First-principles data

We ran HSE06 hybrid DFT on orthorhombic TiWN (titanium tungsten nitride) (Imma, orthorhombic) and found that its volume per atom is 11.8 Å^3/atom.